According to r2SCAN ΔSCF, an In atom (with a share of the trapped electrons; neighbours O at 2.12, 2.15, 2.30 and 2.31 Å; nearest metal Zn at 2.66 Å; 1.88 Å from the defect) at an O vacancy holding one H (charge -1; as H on metal; the missing O was bonded to 2 In, 1 Ga and 1 Zn; nearest metals In at 1.9 Å, Ga at 1.9 Å, Zn at 2.0 Å, In at 2.7 Å and Ga at 3.6 Å) in a-InGaZnO4 model prepared by cooling at 270 K/ps (remark: not checked against measurements; a learned potential made the glass; it may ionize in a larger cell; metals trap two of the electrons, and in HSE06 such forms are almost never as stable as charge +1; without the cell's charged background, about 0.2 eV higher per unit of positive charge) has a core-level In 3d binding-energy shift (relative to its element's mean in the defect-free film) of -0.74 eV.